* O vacancy decorated with SH near the interface of amorphous Al₂O₃ on amorphous InGaZnO₄, 0.6 angstroms inside the Al₂O₃ (amorphous) from interface 1: TASK (remark: one site in one model; the glass itself may hold the carrier; the passivant doesn't stay bonded at the defect; includes a wider rearrangement of the stack; the same calculation in HSE06 missed its lab check) transition level above valence band of amorphous InGaZnO4 (+3/+1) 0.79 eV
* interstitial O near the a-HfO₂/a-InGaZnO₄ interface, z = 1.4 Å into a-InGaZnO₄ (z = 0 at interface 1), nearest bonded atoms 1 O at q = +2, 1 Ga and 3 Zn at q = -2: HISS (remark: one site in one model; a metastable level in HSE06; the defect moves or rebonds away from this site; the same calculation in HSE06 missed its lab check) transition level above valence band of amorphous InGaZnO4 (+1/0) 1.33 eV